Simulation summary

Crystal & Symmetry & Case & Method & GGA-PBEsol atomic volume [Å^3/atom] & Energy of formation ΔEf (GGA-PBEsol) [eV per atom] \\
\hline
Ti2B2O & P-6m2 & compare: mixture & DFT (PBEsol) & 8.91 & -1.690 \\